DFT results

C8H8OS2 in P-1 | r²SCAN+rVV10 shifted to the HSE06 gap | calculated energy difference ΔE (absorption onset minus band gap) 0.12 eV | direct absorption onset at α = 10 μm⁻¹ 2.86 eV | direct contribution to the absorption coefficient at 589 nm 0.00 per μm | ideal solar conversion efficiency of a 0.5 micron thick PV cell without phonon-assisted absorption 4.7 %
GeSnSr2Te4 in P2/m | r²SCAN+rVV10 | calculated direct gap E_g^dir 1.42 eV | calculated band gap including spin-orbit coupling 1.29 eV
tetrachloro(2,2'-bipyridine)platinum(IV) in P-1 | r²SCAN+rVV10 | ΔH_f -0.15 eV per atom
AlNaO3Rb2 in C2/m | DFT-r2SCAN | m_e* (19° from a*) 0.40 mₑ | electron mass parallel to the b-axis 0.42 mₑ | effective electron mass at 19° to the c direction 0.43 mₑ